Compound & Symmetry & System & Theory & Remark & Result \\
\hline
CaZnGa2 & Cmcm & - & r2SCAN & - & lattice parameter along the a axis 4.430 Å; cell parameter along the b axis 10.45 Å; unit-cell parameter c 6.648 Å; density ρ 5.284 g cm⁻³; mean distance to the closest neighbouring atom 2.728 Å \\
IrIn2 & C2/m & +4.5% biaxial strain in the (001) plane, other dimensions held & HSE06 & - & computed band-gap energy 0.00 eV \\
SrLaPt$_{2}$P$_{2}$ & P$\bar{3}$m1 & - & r2SCAN & - & formation energy -1.41 eV atom⁻¹ \\
V$_{6}$AlZn & Amm2 & in the unit cell of V$_{6}$AlSn & r2SCAN & - & mean distance to the closest neighbouring atom 2.589 Å; ⟨d⟩ from the Zn site to its 12 NNs 2.770 Å \\
TaNb$_{2}$P$_{3}$ & Imm2 & - & r2SCAN & - & minimum optical phonon frequency ω$_{min}$ at the Γ point (imaginary modes negative) 66.14 cm-1 \\
CaZn$_{3}$V$_{2}$O$_{8}$ & R$\bar{3}$m & - & r2SCAN & - & formation energy -2.20 eV atom⁻¹ \\
Ba$_{2}$SrAs$_{2}$ & P$\bar{3}$m1 & - & SOGGA & without LO-TO splitting & highest optical phonon frequency at Γ 145 cm-1 \\
Pb4SeTe3 & P4/mmm & +1.5% biaxial strain in the (110) plane & MACE-MPA-0 (machine-learned potential) & - & volume per atom 35.1 Å3/atom \\